Relaxed structures from a DFT study of a Si vacancy near the interface of SiO2 on 4H-SiC(1-100)

They can include metastable forms and reference structures, such as a clean host or a free molecule. Learned potentials proposed many of the starting structures, and made any amorphous part.

A periodic cell (C80H4O69Si111, charge +1, net moment 1 μB), relaxed in r2SCAN:
264
Lattice="12.3112 0 0 0 10.0772 0 -0.1149 0.7693 25.09" pbc="T T T"
Si 7.624 5.17 0.186
Si 4.528 5.282 0.177
C 7.762 7.075 0.211
C 4.606 7.196 0.162
H 3.061 10.043 0.215
Si 1.48 5.294 0.324
C 1.49 7.186 0.254
Si 10.751 5.146 0.355
C 10.743 7.039 0.381
Si 3.028 2.787 1.136
C 9.153 4.545 1.137
C 6.076 4.581 1.061
Si 3.059 7.767 1.139
Si 6.163 7.776 1.057
Si 6.097 2.699 1.15
Si 9.183 2.702 1.24
Si 12.29 2.655 1.183
C 12.298 4.539 1.192
C 3.037 4.68 1.199
Si 9.214 7.762 1.203
Si 12.28 7.764 1.196
C 3.052 9.635 1.236
C 12.226 9.643 1.227
C 6.168 9.659 1.177
C 9.19 9.657 1.198
C 1.528 2.091 2.048
C 4.559 2.105 2.031
Si 1.498 0.198 2.062
Si 4.609 0.206 2.057
Si 7.664 0.192 2.1
Si 10.708 0.188 2.129
C 7.633 2.089 2.087
C 10.729 2.084 2.108
Si 6.111 5.224 2.875
Si 9.181 5.218 2.916
C 3.058 7.146 2.935
C 6.149 7.121 2.862
Si 12.281 5.207 2.959
Si 3.046 5.258 2.955
C 9.209 7.112 2.957
C 12.282 7.109 2.961
Si 1.511 2.713 3.824
Si 4.568 2.717 3.814
Si 7.652 2.718 3.833
C 4.59 4.604 3.819
C 7.644 4.598 3.807
C 10.721 4.594 3.833
Si 7.665 7.736 3.812
Si 1.513 7.753 3.836
Si 4.611 7.759 3.796
C 1.499 9.642 3.846
Si 10.733 2.709 3.864
C 1.511 4.602 3.854
Si 10.741 7.739 3.851
C 4.625 9.648 3.86
C 7.669 9.623 3.855
C 10.706 9.63 3.908
Si 3.056 0.186 4.715
Si 12.27 0.187 4.739
C 3.046 2.083 4.71
C 6.141 2.079 4.731
C 12.276 2.085 4.723
Si 6.176 0.179 4.771
Si 9.151 0.176 4.798
C 9.16 2.08 4.776
Si 1.504 5.233 5.623
Si 4.579 5.241 5.583
Si 7.661 5.239 5.576
Si 10.741 5.235 5.6
C 1.511 7.129 5.622
C 4.605 7.135 5.585
C 7.668 7.112 5.589
C 10.741 7.124 5.623
Si 6.083 2.77 6.443
Si 3.04 2.711 6.468
Si 12.268 2.712 6.483
Si 9.208 2.761 6.516
C 3.055 4.598 6.502
C 6.126 4.614 6.471
C 9.196 4.616 6.493
C 12.263 4.598 6.506
Si 3.062 7.748 6.492
Si 6.152 7.735 6.486
Si 9.192 7.732 6.503
Si 12.275 7.748 6.514
C 3.08 9.638 6.49
C 12.247 9.637 6.511
C 6.312 9.637 6.587
C 9.035 9.634 6.606
C 4.618 2.076 7.332
C 1.492 2.081 7.362
C 10.716 2.086 7.408
C 7.677 9.82 7.375
Si 1.505 10.262 7.383
Si 4.654 10.251 7.368
Si 10.686 10.258 7.413
Si 6.112 5.238 8.241
C 6.139 7.109 8.246
Si 3.05 5.228 8.287
Si 9.221 5.245 8.271
Si 12.265 5.231 8.288
C -0.036 7.12 8.294
C 3.061 7.119 8.274
C 9.218 7.117 8.271
C 7.677 9.631 8.929
Si 1.488 2.702 9.13
Si 4.589 2.715 9.076
Si 7.678 2.759 9.082
C 7.658 4.614 9.078
Si 4.618 7.731 9.144
Si 7.675 7.734 9.129
C 4.594 9.614 9.115
Si 10.762 2.721 9.188
C 1.49 4.59 9.153
C 4.607 4.596 9.165
C 10.731 4.607 9.213
Si 1.514 7.745 9.161
Si 10.736 7.747 9.189
C 1.502 9.631 9.155
C 10.761 9.634 9.171
C 3.057 2.049 9.903
C 6.136 2.069 9.882
Si 6.156 10.257 9.903
C 9.185 2.075 9.959
Si 3.062 10.228 10.004
Si 9.196 10.263 9.965
C -0.014 2.099 10.105
Si -0.022 10.271 10.084
Si 7.649 5.243 10.839
Si 1.484 5.239 10.925
C 1.521 7.128 10.935
C 4.665 7.115 10.924
C 7.683 7.138 10.915
Si 4.646 5.224 10.982
Si 10.726 5.261 11.023
C 10.716 7.151 10.993
Si 3.038 2.703 11.603
Si 6.084 2.68 11.671
C 3.036 4.59 11.741
C 6.166 9.681 11.682
Si 9.2 2.686 11.757
C 6.212 4.549 11.833
C 9.123 4.563 11.755
Si 3.113 7.699 11.778
Si -0.026 7.765 11.815
Si 6.178 7.808 11.807
C 3.081 9.57 11.782
C 9.205 9.695 11.771
Si -0.013 2.757 11.929
C -0.043 4.651 11.933
Si 9.174 7.821 11.857
C -0.016 9.628 11.874
C 1.618 2.047 12.641
C 4.533 2.091 12.55
C 7.606 2.114 12.591
Si 4.617 10.279 12.601
Si 7.652 10.328 12.626
C 10.722 2.084 12.68
Si 1.575 10.221 12.687
Si 10.752 10.289 12.759
O 8.699 4.935 13.127
O 3.288 6.925 13.229
O 12.246 7.107 13.314
O 6.378 7.514 13.434
Si 7.156 4.44 13.51
Si 2.996 5.333 13.455
O 8.967 7.574 13.486
Si 0.084 5.51 13.627
H 10.621 2.475 13.704
O 7.308 2.822 13.848
O 2.148 2.519 13.932
H 4.699 9.815 14.001
Si 3.794 2.769 14.107
O 7.607 9.735 14.144
O 1.569 5.24 14.194
O 1.736 9.707 14.21
O 4.024 4.397 14.306
Si 7.649 8.107 14.32
O 10.792 9.819 14.327
O 6.644 5.119 14.842
O 11.381 5.098 14.807
O 4.229 2.069 15.467
O 2.774 7.727 15.743
Si 1.749 8.991 15.662
O 7.636 7.838 15.911
O 0.216 8.522 15.93
Si 11.17 9.418 15.866
Si 11.337 4.698 16.379
Si 6.109 5.162 16.37
O 5.069 6.406 16.432
O 11.01 3.115 16.461
O 9.938 8.692 16.585
O 11.515 0.636 16.746
O 2.27 10.094 16.742
Si 3.98 7.519 16.826
Si 4.205 2.832 16.903
O 5.493 3.782 16.944
O 2.957 3.849 17.064
O 0.46 4.939 17.13
O 10.133 5.48 17.099
O 4.615 9.021 17.075
O 7.431 5.277 17.24
Si 8.49 8.368 17.231
Si 11.695 2.038 17.457
O 0.933 2.428 17.704
Si 3.583 10.144 17.71
Si 1.541 3.928 17.826
O 4.172 1.566 17.916
Si 8.796 5.548 18.011
O 7.765 9.654 17.955
O 3.261 7.094 18.22
O 8.656 7.159 18.333
O 11.03 2.118 18.92
O 8.882 4.38 19.152
O 3.186 9.59 19.181
O 1.827 4.336 19.363
Si 8.014 10.213 19.495
Si 3.334 8.013 19.557
O 9.585 9.788 19.617
O 7.891 1.795 19.781
O 4.814 7.776 20.155
Si 8.561 3.257 20.314
O 11.689 8.157 20.355
Si 11.283 2.159 20.522
O 2.084 7.612 20.475
O 7.009 9.325 20.47
Si 10.668 9.377 20.743
Si 1.213 4.338 20.86
O 0.209 3.078 20.993
O 9.913 2.803 21.09
O 0.397 5.734 21.059
Si 0.61 7.344 21.072
Si 6.11 8.076 21.067
O 11.532 10.721 21.051
O 6.939 6.687 21.245
O 7.787 4.184 21.442
O 2.434 4.141 21.948
O 9.672 8.986 21.95
Si 7.801 5.651 22.162
O 9.242 6.429 22.366
O 5.493 8.352 22.535
O 0.616 7.896 22.583
Si 9.376 7.9 23.073
O 2.929 8.969 23.128
Si 2.738 4.504 23.493
Si 4.47 8.933 23.616
O 7.306 5.472 23.716
Si 1.399 8.791 23.653
O 0.763 10.306 23.718
O 4.088 5.418 23.763
O 4.954 10.5 23.759
O 7.639 0.903 23.879
O 10.488 0.867 23.91
O 1.453 5.415 23.92
O 8.002 8.254 23.916
H 10.698 5.491 24.038
O 10.654 8.131 24.055
Si 11.973 1.038 24.588
Si 6.163 1.122 24.568
Si 9.065 1.207 24.614
O 2.859 3.262 24.583
O -0.11 2.658 24.797
O 5.954 2.732 24.766
O 9.079 2.829 24.833

A periodic cell (C80H4O69Si111, net moment 2 μB), relaxed in r2SCAN:
264
Lattice="12.3112 0 0 0 10.0772 0 -0.1149 0.7693 25.09" pbc="T T T"
Si 7.612 5.171 0.196
Si 4.513 5.284 0.184
C 7.75 7.077 0.215
C 4.592 7.199 0.166
H 3.041 10.046 0.215
Si 1.46 5.295 0.328
C 1.472 7.189 0.257
Si 10.732 5.147 0.368
C 10.729 7.04 0.388
Si 3.005 2.787 1.132
C 9.137 4.546 1.147
C 6.062 4.583 1.063
Si 3.043 7.769 1.146
Si 6.151 7.779 1.066
Si 6.083 2.7 1.159
Si 12.263 2.655 1.202
C 12.28 4.54 1.197
C 3.017 4.682 1.195
Si 9.201 7.763 1.213
Si 12.264 7.765 1.208
C 3.034 9.637 1.236
C 12.207 9.644 1.236
C 6.155 9.663 1.182
C 9.176 9.657 1.207
Si 9.165 2.702 1.258
C 1.507 2.092 2.049
C 4.531 2.109 2.013
Si 1.482 0.2 2.069
Si 4.591 0.212 2.059
Si 7.651 0.197 2.114
Si 10.69 0.191 2.147
C 7.618 2.093 2.1
C 10.704 2.086 2.135
Si 6.098 5.225 2.885
Si 9.165 5.217 2.933
C 3.044 7.148 2.934
C 6.139 7.124 2.865
Si 12.261 5.205 2.97
Si 3.03 5.259 2.957
C 9.197 7.112 2.963
C 12.268 7.109 2.967
Si 1.489 2.713 3.83
Si 4.546 2.717 3.803
C 4.57 4.609 3.811
C 7.63 4.599 3.815
C 10.705 4.592 3.843
Si 7.655 7.739 3.823
Si 1.501 7.754 3.841
Si 4.598 7.765 3.797
C 1.485 9.642 3.847
Si 7.63 2.714 3.864
Si 10.694 2.706 3.909
C 1.495 4.603 3.854
Si 10.728 7.74 3.863
C 7.657 9.626 3.862
C 10.691 9.632 3.919
C 4.609 9.651 3.855
Si 3.044 0.191 4.716
Si 12.258 0.19 4.748
C 3.023 2.086 4.702
C 6.086 2.084 4.688
C 12.259 2.085 4.732
Si 6.16 0.195 4.768
Si 9.135 0.188 4.818
C 9.124 2.086 4.844
Si 1.494 5.233 5.626
Si 4.572 5.249 5.582
Si 7.65 5.233 5.593
Si 10.722 5.226 5.616
C 1.506 7.129 5.622
C 4.597 7.146 5.58
C 7.667 7.114 5.594
C 10.737 7.12 5.629
Si 6.076 2.756 6.43
Si 3.029 2.71 6.466
Si 12.261 2.707 6.498
C 3.044 4.602 6.495
C 6.099 4.631 6.456
C 9.188 4.615 6.505
C 12.258 4.598 6.509
Si 6.15 7.743 6.485
Si 9.193 7.733 6.509
Si 12.273 7.746 6.516
Si 3.06 7.753 6.489
C 3.075 9.639 6.488
C 12.248 9.633 6.514
C 6.313 9.649 6.588
C 9.04 9.633 6.615
Si 9.134 2.737 6.674
C 4.575 2.08 7.31
C 1.49 2.084 7.361
C 10.753 2.082 7.425
C 7.684 9.825 7.378
Si 1.506 10.268 7.382
Si 4.65 10.266 7.362
Si 10.697 10.267 7.422
Si 6.127 5.23 8.226
C 6.149 7.11 8.243
Si 3.059 5.227 8.28
Si 9.227 5.248 8.27
Si 12.271 5.228 8.29
C -0.026 7.119 8.296
C 3.069 7.12 8.27
C 9.232 7.121 8.277
C 7.694 9.629 8.93
Si 4.62 2.71 9.048
Si 7.794 2.735 8.959
Si 1.508 2.7 9.127
C 7.673 4.612 9.068
Si 4.631 7.733 9.136
Si 7.687 7.734 9.127
C 4.605 9.615 9.109
Si 10.788 2.711 9.202
C 1.501 4.59 9.152
C 4.618 4.595 9.155
C 10.742 4.605 9.218
Si 1.525 7.745 9.156
Si 10.748 7.748 9.191
C 1.514 9.631 9.155
C 10.777 9.631 9.179
C 6.195 2.073 9.822
C 3.083 2.049 9.894
Si 6.175 10.267 9.884
C 9.229 2.071 10.002
Si 3.078 10.23 9.995
Si 9.217 10.271 9.973
C 0.018 2.099 10.12
Si -0.006 10.273 10.085
Si 7.666 5.232 10.818
Si 1.499 5.237 10.919
C 1.535 7.127 10.933
C 4.678 7.113 10.918
C 7.698 7.134 10.914
Si 4.662 5.22 10.964
Si 10.738 5.258 11.023
C 10.731 7.149 10.998
Si 3.061 2.702 11.588
Si 6.125 2.677 11.614
C 3.052 4.588 11.734
C 6.183 9.682 11.669
Si 9.229 2.684 11.768
C 6.228 4.545 11.815
C 9.138 4.562 11.758
Si 3.129 7.697 11.772
Si -0.011 7.765 11.813
Si 6.193 7.809 11.794
C 3.097 9.569 11.778
C 9.222 9.69 11.778
Si 0.011 2.755 11.936
C -0.027 4.65 11.935
Si 9.187 7.817 11.856
C 0 9.626 11.877
C 4.568 2.095 12.523
C 1.647 2.047 12.639
C 7.624 2.116 12.585
Si 4.639 10.284 12.583
Si 7.666 10.331 12.616
C 10.749 2.085 12.704
Si 1.593 10.221 12.678
Si 10.767 10.289 12.76
O 8.703 4.936 13.128
O 3.298 6.923 13.226
O -0.04 7.108 13.317
Si 3.013 5.328 13.443
O 6.385 7.521 13.429
Si 7.157 4.435 13.489
O 8.976 7.572 13.49
Si 0.105 5.509 13.621
H 10.663 2.465 13.732
O 7.305 2.82 13.84
O 2.191 2.505 13.931
H 4.716 9.829 13.988
Si 3.837 2.768 14.083
O 7.616 9.74 14.139
O 1.588 5.231 14.194
O 1.743 9.707 14.207
O 4.045 4.398 14.298
Si 7.657 8.113 14.309
O 10.803 9.81 14.332
O 6.641 5.118 14.823
O 11.401 5.109 14.809
O 4.27 2.076 15.453
O 2.785 7.729 15.742
Si 1.76 8.994 15.654
O 7.644 7.848 15.906
O 0.229 8.527 15.942
Si 11.18 9.419 15.866
Si 11.354 4.706 16.376
Si 6.123 5.164 16.351
O 5.085 6.41 16.436
O 11.023 3.123 16.461
O 9.95 8.698 16.598
O 11.522 0.641 16.746
O 2.285 10.099 16.733
Si 3.992 7.521 16.821
Si 4.224 2.834 16.887
O 5.504 3.794 16.951
O 2.967 3.84 17.058
O 0.478 4.94 17.131
O 10.158 5.487 17.112
O 4.629 9.022 17.072
O 7.457 5.274 17.207
Si 8.494 8.373 17.226
Si 11.701 2.042 17.456
O 0.939 2.429 17.714
Si 3.597 10.149 17.699
Si 1.556 3.926 17.824
O 4.19 1.569 17.903
Si 8.805 5.551 18.001
O 7.768 9.656 17.958
O 3.268 7.1 18.216
O 8.654 7.16 18.328
O 11.028 2.121 18.916
O 8.875 4.385 19.145
O 3.196 9.6 19.173
O 1.842 4.339 19.361
Si 8.012 10.217 19.498
Si 3.338 8.022 19.551
O 9.583 9.797 19.625
O 7.887 1.801 19.781
O 4.815 7.783 20.152
Si 8.556 3.266 20.312
O 11.691 8.172 20.35
Si 11.281 2.169 20.518
O 2.084 7.63 20.467
O 7.006 9.331 20.474
Si 10.666 9.386 20.749
Si 1.215 4.35 20.853
O 0.206 3.093 20.98
O 0.399 5.749 21.041
O 11.529 0.656 21.053
O 9.911 2.814 21.084
Si 0.611 7.359 21.068
Si 6.104 8.084 21.076
O 6.931 6.693 21.253
O 7.782 4.193 21.438
O 2.427 4.156 21.946
O 9.674 8.987 21.954
Si 7.797 5.658 22.169
O 9.238 6.436 22.359
O 5.475 8.361 22.536
O 0.613 7.908 22.578
Si 9.372 7.902 23.079
O 2.916 8.981 23.136
Si 2.72 4.515 23.497
Si 4.457 8.939 23.627
O 7.305 5.475 23.72
Si 1.385 8.799 23.664
O 0.743 10.311 23.723
O 4.073 5.424 23.764
O 4.947 10.505 23.761
O 7.63 0.904 23.884
O 10.471 0.866 23.914
O 1.434 5.428 23.916
O 7.994 8.251 23.915
H 10.677 5.498 24.048
O 10.649 8.129 24.06
Si 11.952 1.039 24.603
Si 6.154 1.125 24.578
Si 9.052 1.209 24.63
O 2.829 3.267 24.574
O 5.951 2.736 24.768
O 12.169 2.66 24.811
O 9.069 2.83 24.847

A periodic cell (C80H4O69Si111, charge -1, net moment 3 μB), relaxed in r2SCAN:
264
Lattice="12.3112 0 0 0 10.0772 0 -0.1149 0.7693 25.09" pbc="T T T"
Si 7.617 5.161 0.201
Si 4.523 5.271 0.188
C 7.751 7.066 0.216
C 1.472 7.175 0.249
C 4.596 7.186 0.163
H 3.01 10.022 0.174
Si 1.469 5.284 0.328
Si 10.738 5.141 0.368
C 10.729 7.033 0.387
Si 3.022 2.771 1.136
C 9.144 4.538 1.143
C 6.069 4.57 1.061
Si 3.041 7.756 1.141
Si 6.153 7.768 1.075
Si 12.283 2.644 1.177
Si 6.088 2.684 1.157
Si 9.172 2.693 1.247
C 12.29 4.532 1.188
C 3.027 4.666 1.191
Si 9.199 7.758 1.218
Si 12.264 7.756 1.204
C 3.024 9.624 1.197
C 6.156 9.649 1.18
C 12.206 9.634 1.219
C 9.172 9.652 1.206
Si 4.576 0.191 2.037
C 1.519 2.08 2.038
C 4.544 2.089 2.013
Si 1.482 0.187 2.053
Si 7.642 0.189 2.136
Si 10.694 0.184 2.137
C 7.625 2.084 2.084
C 10.732 2.08 2.092
Si 6.106 5.211 2.893
Si 9.169 5.214 2.935
C 3.035 7.124 2.917
C 6.139 7.111 2.866
Si 3.043 5.239 2.96
Si 12.274 5.2 2.966
C 9.192 7.109 2.963
C 12.265 7.101 2.96
Si 1.512 2.699 3.827
Si 4.58 2.685 3.815
Si 7.635 2.698 3.849
C 1.506 4.588 3.848
C 4.585 4.58 3.811
C 7.639 4.592 3.816
C 10.72 4.596 3.833
Si 1.499 7.742 3.832
Si 4.585 7.739 3.791
Si 7.649 7.743 3.844
C 1.471 9.629 3.824
C 4.552 9.616 3.796
Si 10.732 2.706 3.854
Si 10.723 7.739 3.861
C 7.645 9.625 3.886
C 10.693 9.627 3.908
Si 3.028 0.169 4.697
Si 12.261 0.183 4.738
C 6.114 2.045 4.698
C 3.04 2.066 4.703
C 9.193 2.089 4.733
C 12.277 2.082 4.72
Si 9.141 0.202 4.802
Si 6.054 10.177 4.821
Si 1.511 5.222 5.622
Si 4.605 5.197 5.594
Si 7.655 5.229 5.606
Si 10.723 5.235 5.615
C 1.495 7.113 5.611
C 4.571 7.088 5.558
C 7.653 7.124 5.612
C 10.714 7.144 5.637
Si 6.07 7.866 6.433
Si 6.156 2.601 6.476
Si -0.021 2.713 6.491
Si 3.064 2.684 6.478
Si 9.226 2.684 6.512
C 6.148 4.534 6.48
C 3.059 4.579 6.498
C 9.2 4.579 6.499
C 12.269 4.604 6.503
Si 3.056 7.734 6.471
Si 12.272 7.748 6.508
Si 9.16 7.79 6.522
C 3.017 9.612 6.457
C 12.268 9.632 6.508
C 9.099 9.729 6.643
Si 4.653 10.175 7.24
C 4.602 2.045 7.328
C 7.751 1.878 7.404
C 1.508 2.078 7.36
C 10.778 2.098 7.411
Si 1.514 10.261 7.37
Si 10.757 10.284 7.418
C 8.047 0.333 7.584
Si 6.144 5.234 8.218
C 6.165 7.13 8.219
Si -0.034 5.236 8.284
Si 3.073 5.226 8.275
Si 9.222 5.234 8.264
C -0.023 7.126 8.293
C 3.076 7.12 8.263
C 9.23 7.126 8.273
C 7.754 9.736 8.97
Si 1.509 2.704 9.123
Si 4.61 2.706 9.057
Si 7.698 2.692 9.121
C 7.677 4.584 9.083
Si 4.65 7.749 9.113
Si 1.536 7.751 9.147
Si 7.69 7.802 9.085
C 4.629 9.627 9.087
Si 10.776 2.73 9.193
C 1.506 4.595 9.15
C 4.627 4.602 9.158
C 10.746 4.62 9.218
Si 10.749 7.759 9.184
C 1.526 9.636 9.153
C 10.789 9.647 9.187
C 3.074 2.057 9.907
C 6.13 2.091 9.945
Si 6.171 10.293 9.899
C 9.23 2.097 10.039
Si 3.101 10.238 9.974
Si 9.253 10.299 10.033
C 0.009 2.109 10.115
Si 0.009 10.281 10.085
Si 7.668 5.258 10.816
Si 1.504 5.246 10.913
C 1.54 7.136 10.932
C 4.683 7.127 10.911
C 7.704 7.176 10.892
Si 4.668 5.236 10.96
Si 10.739 5.275 11.02
C 10.735 7.165 10.996
Si 3.06 2.71 11.598
Si 6.092 2.695 11.69
C 3.056 4.598 11.739
C 6.189 9.697 11.688
Si 9.234 2.709 11.799
C 6.229 4.571 11.839
C 9.137 4.588 11.772
Si 3.138 7.709 11.763
Si -0.005 7.776 11.809
Si 6.197 7.825 11.787
C 3.104 9.58 11.776
C 9.247 9.711 11.825
Si 0.01 2.766 11.927
C -0.025 4.662 11.932
Si 9.194 7.837 11.854
C 0.009 9.639 11.886
C 1.639 2.06 12.644
C 4.544 2.104 12.575
C 7.623 2.137 12.621
Si 4.637 10.289 12.596
Si 7.671 10.348 12.64
C 10.758 2.104 12.724
Si 1.603 10.232 12.675
Si 10.784 10.306 12.781
O 8.709 4.966 13.146
O 3.306 6.936 13.225
O -0.047 7.118 13.317
Si 3.014 5.343 13.441
O 6.396 7.52 13.426
Si 7.163 4.467 13.501
O 8.985 7.58 13.491
Si 0.107 5.52 13.613
H 10.697 2.486 13.752
O 2.151 2.526 13.949
O 7.318 2.855 13.876
H 4.709 9.822 13.998
Si 3.795 2.779 14.11
O 1.589 5.256 14.195
O 1.752 9.728 14.214
O 7.616 9.742 14.16
O 4.026 4.408 14.322
Si 7.663 8.113 14.306
O 10.831 9.835 14.359
O 6.644 5.145 14.841
O 11.408 5.109 14.809
O 4.227 2.081 15.481
O 2.807 7.748 15.739
Si 1.776 9.009 15.653
O 7.658 7.838 15.907
Si 11.198 9.42 15.883
O 0.25 8.532 15.955
Si 11.358 4.699 16.37
Si 6.124 5.17 16.364
O 11.036 3.113 16.459
O 5.092 6.42 16.466
O 9.967 8.687 16.604
O 2.294 10.107 16.746
O 11.53 0.627 16.791
Si 3.998 7.534 16.83
Si 4.216 2.844 16.907
O 5.503 3.795 16.953
O 2.971 3.861 17.09
O 0.473 4.941 17.141
O 10.154 5.471 17.106
O 4.637 9.033 17.097
O 7.451 5.268 17.234
Si 8.507 8.364 17.223
Si 11.709 2.043 17.47
O 0.948 2.432 17.723
Si 3.599 10.158 17.717
Si 1.552 3.933 17.839
O 4.19 1.58 17.93
Si 8.811 5.544 18.007
O 7.779 9.648 17.956
O 3.254 7.113 18.215
O 8.669 7.154 18.33
O 11.036 2.141 18.928
O 8.891 4.377 19.151
O 3.192 9.605 19.189
O 1.831 4.34 19.377
Si 8.016 10.209 19.497
Si 3.334 8.025 19.557
O 9.589 9.796 19.624
O 7.89 1.795 19.778
O 4.816 7.779 20.143
Si 8.559 3.259 20.317
O 11.691 8.166 20.348
Si 11.282 2.167 20.531
O 2.081 7.621 20.468
O 7.007 9.322 20.467
Si 10.668 9.38 20.753
Si 1.214 4.345 20.873
O 0.205 3.088 21.002
O 11.532 0.649 21.05
O 9.907 2.803 21.095
O 0.394 5.743 21.05
Si 0.609 7.352 21.074
Si 6.103 8.075 21.074
O 6.927 6.683 21.245
O 7.778 4.188 21.433
O 2.435 4.148 21.95
O 9.67 8.979 21.95
Si 7.796 5.654 22.17
O 9.237 6.433 22.345
O 5.47 8.351 22.528
O 0.611 7.9 22.578
Si 9.368 7.895 23.08
O 2.919 8.966 23.129
Si 2.735 4.505 23.505
Si 4.459 8.927 23.632
O 7.31 5.469 23.717
Si 1.388 8.788 23.666
O 0.742 10.298 23.706
O 4.085 5.416 23.76
O 4.954 10.491 23.755
O 7.632 0.891 23.877
O 10.47 0.862 23.907
O 1.446 5.417 23.912
O 7.988 8.235 23.908
H 10.681 5.496 24.045
O 10.645 8.123 24.056
Si 11.955 1.029 24.592
Si 6.159 1.11 24.582
Si 9.05 1.2 24.631
O 2.848 3.253 24.572
O -0.114 2.649 24.782
O 5.952 2.722 24.761
O 9.067 2.824 24.831
